Calculated properties

r²SCAN with HSE06 band edges gives S_Zn in mercury zinc sulfide (HgZn2S3) (space group Fdd2) (Wyckoff site 8a, x = 0, y = 0, z = 1.0) a unpaired electrons (charge +2) of 0.00, a unpaired electrons (charge +1) of 1, a unpaired electrons (charge 0) of 0.00, a unpaired electrons (charge -1) of 1 and a unpaired electrons (charge -2) of 0.00.
r²SCAN with HSE06 band edges gives Al_Zn in rubidium zinc hydride (Rb2ZnH4) (space group Pnma) a unpaired electrons (charge +1) of 0.00, a unpaired electrons (charge 0) of 1 and a unpaired electrons (charge -1) of 0.00.
r²SCAN with HSE06 band edges gives Cl_F in zinc gold fluoride (ZnAu2F8) (space group P21/c) (Wyckoff position 4e at (0.44, 0.7, 0.28)) a unpaired electrons (charge +1) of 1 and a unpaired electrons (charge 0) of 0.00.
r²SCAN with HSE06 band edges predicts that V_Se in AlGaCu2Se2S2 (space group C2) has a unpaired electrons (charge +2) of 0.00, a unpaired electrons (charge 0) of 0.00, a unpaired electrons (charge -1) of 1 and a unpaired electrons (charge -2) of 0.00.